DFT results

## Mn2Pb (Cmcm)
r2SCAN results
modulus of elasticity in shear: 15 GPa
Young's modulus E: 42 GPa

## ScNi5(11-22) surface (P6/mmm)
r2SCAN results
WF: 4.2 eV

## magnetoplumbite-type calcium hexaluminate
diffusion Monte Carlo on cohesion (with LDA's fixed nodes) results
diffusion Monte Carlo cohesive energy: 6.42 eV per atom

## Ti3S (Cmcm), compare: mixture
RPBE against the same mixture relaxed again results
energy above the competing-phase mixture (RPBE): -7 meV/atom

## ScFe3B2(11-21) surface (P6/mmm)
r2SCAN results
WF: 4.0 eV

## Na3BN2 (P21/c)
diffusion Monte Carlo on cohesion (with LDA's fixed nodes) results
diffusion Monte Carlo cohesive energy: 3.80 eV per atom

## TbCr4Al8 (I4/mmm), (111) surface
r2SCAN results
γ_surf: 1.6 J/m^2

## Hf2Ni(312) surface (I4/mcm), non-spin-polarized
r2SCAN results
γ_surf: 2.1 J/m^2

## FeInF6 (R-3)
r²SCAN+U results
E_form: -2.7 eV per atom

## FeCo7 (Im-3m)
r2SCAN results
negative of the reaction energy (−ΔEr) with solid S: 1.03 eV per S atom
first-step sulfur uptake by weight of starting material: 38.8 %

## Ag2NiO2 (C2/m)
r2SCAN results
remark: the magnetic order is undecided
maximum magnetic moment on an individual atom: 0.88 μ_B
μ_0M_s: 0.00 T
magnitude of the spin polarization at the Fermi level: 0.00 %
min(E_non-FM) − EFM: 0.0 meV per magnetic atom

## Ba2Ca(PO4)2 (C2/m)
AFQMC on cohesion (against r²SCAN) results
AFQMC correction to E_coh: -0.07 eV per atom

## NbCrSi (P-62m)
PBEsol+DMFT at 600 K with a fixed double counting results
relative DMFT spectral weight of the magnetic ions at the poorer gap edge (taken as 0 for no gap or a gap set by a wide band): 0.00 %
mean persistent Cr moment (DMFT): 1.12 μ_B

## Ti3GaO (Cmcm)
the RPA on the bulk modulus (on r²SCAN's orbitals) results
bulk modulus in the random-phase approximation: 157 GPa

## LaMn2Si2 (I4/mmm)
PBEsol results
ρ: 6.14 g cm⁻³
E_hull (compound itself excluded from the hull): 22 meV/atom
density of states at the Fermi level: 0.65 per eV per atom

## Fe3Rh (P4/mmm)
r2SCAN results
bulk modulus B0: 201 GPa